Simulation summary

C15 TiCo2 in Fd-3m, Zn substituting for Ti, 1 in 8; r²SCAN+rVV10; substitution energy E<sub>sub</sub> 0.99 eV
hexagonal Ca<sub>2</sub>Pd<sub>3</sub>Sb in P6<sub>3</sub>/mmc, no. 194, Sn<sub>Sb</sub>, 1 out of 6; PET-OMAD-S (machine-learned potential); substitution energy E<sub>sub</sub> 0.20 eV
tetragonal LiAg<sub>3</sub>Br<sub>4</sub> in I-42m, no. 121, Cd<sub>Li</sub>, 1 out of 4; r²SCAN; substitution energy E<sub>sub</sub> 3.07 eV
gamma-CuTi-type TiAg, W<sub>Ag</sub>, 1 out of 16; GGA-PBEsol; substitution energy E<sub>sub</sub> 2.14 eV
monoclinic Na<sub>2</sub>InRhO<sub>4</sub> in P2/m, no. 10, Mg<sub>Na</sub> (site 1 of 2), 1 out of 8; GGA-PBEsol; substitution energy E<sub>sub</sub> -0.09 eV
TiSi2-type RuAl<sub>2</sub>, C<sub>Al</sub>, 1 out of 32; HSE; substitution energy E<sub>sub</sub> 5.00 eV
monoclinic In<sub>5</sub>AlAs<sub>6</sub> in C2, no. 5, Zn<sub>Al</sub>, 1 out of 4; r²SCAN+D3(BJ) (remark: doubtful: it includes the strain energy of another functional's geometry); substitution energy E<sub>sub</sub> 1.15 eV
FeSi-type RuGe, Se<sub>Ru</sub>, 1 out of 16; r²SCAN+D3(BJ); substitution energy E<sub>sub</sub> 3.13 eV
infinite-layer SrCuO<sub>2</sub> in P4/mmm, no. 123, Mg<sub>Sr</sub>, 1 out of 8; GGA-PBEsol; substitution energy E<sub>sub</sub> 1.79 eV
La2Ag2Al3 in C2/m, Pb substituting for Al (5-fold site), 1 in 12; MACE-MPA-0 (machine-learned potential); substitution energy E<sub>sub</sub> 0.39 eV
CaSeO3 in P21/c, P substituting for O (site 2 of 3), 1 in 24; GGA-PBEsol; substitution energy E<sub>sub</sub> 5.54 eV
orthorhombic Ti<sub>3</sub>SiC in Cmcm, no. 63, Zr<sub>Ti</sub> (14-fold site), 1 out of 18; HSE; substitution energy E<sub>sub</sub> 0.34 eV